Compound; Space group; Method; Result
CoGa₃Pr₈; P6₃mc; r²SCAN; "stiffness coefficient c11 65.9 GPa; stiffness coefficient c12 49.6 GPa; stiffness coefficient c13 35.8 GPa; stiffness coefficient c33 44.0 GPa; stiffness coefficient c44 29.9 GPa"
Ca₂Pd₃Sc; P4/mmm; r²SCAN; "real part of the dielectric constant at a wavelength of 633 nm -8.9; imaginary part of the dielectric function at 633 nm 7.3"
BaP₃; C2/m; r²SCAN+rVV10; "n-type DOS effective mass 0.78 m₀; electron effective density of states (Nc) at 300 K 1.7e+19 cm⁻³; energy separation between the two lowest conduction bands 0.90 eV; effective mass of a hole (m*h) 0.93 m₀; density of states effective mass of holes 2.1 m₀; effective DOS Nv (T = 300 K) 7.5e+19 cm⁻³"
Na₂S₆Ti₂U; C2/m; r²SCAN; "local magnetic moment on U 1.95 Bohr magnetons; local magnetic moment on Ti 0.71 Bohr magnetons"
Sc3GaTe6; Cmc21; HSE06; calculated E_gap 1.1 eV
Au₂In₈Pd₃; Cmmm; r²SCAN; "n(Pd 4d) per atom summed over filled states 9.4; mean energy of the filled palladium 4d states measured from the Fermi level -3.44 eV; n(Au 5d) per atom summed over filled states 9.5; mean energy of the filled gold 5d states measured from the Fermi level -5.45 eV; n(In 5s) per atom summed over filled states 1.1; mean energy of the filled indium 5s states measured from the Fermi level -5.96 eV"
ThGa; Pnma; r²SCAN; "n(Ga 4p) per atom summed over filled states 2.1; mean energy of the filled gallium 4p states measured from the Fermi level -1.98 eV"
CrO₈P₂Tl; R3̄; r²SCAN+U; "magnetic polarization J 0.079 T; DOS spin polarization at EF 77 %"
Ir₄Sc₃Y; P4/mmm; r²SCAN; "nearest-neighbour Sc–Ir distance 2.79 Å; nearest-neighbour Y–Ir distance 2.87 Å"
F₅InSr; C2/c; r²SCAN; mean atomic volume 13 A^3/atom
F₅Ni₃O; P1; r²SCAN+U; "n-type DOS effective mass 19 m₀; electron effective density of states (Nc) at 300 K 2.2e+21 cm⁻³; energy separation to the next conduction band of the same spin 0.07 eV; effective mass of a hole (m*h) 7.9 m₀; density of states effective mass of holes 9.4 m₀; effective DOS Nv (T = 300 K) 7.2e+20 cm⁻³"
AlCe₃S₆; Cmc2₁; r²SCAN shifted to the HSE06 gap; "a-axis refractive index at 589 nm 2.32; RI at 589 nm (along b) 2.27; refractive index at 589 nm for light polarized along c 2.32"